First-principles data

orthorhombic MgCu2O3 (Pmmn) | WC | average DOS within approximately ±0.4 eV of the Fermi level: 0.355 states/eV per atom
monoclinic MgSc2Br6 (C2/m), sheet, 3-layer slab | N12 | WF: 3.6 eV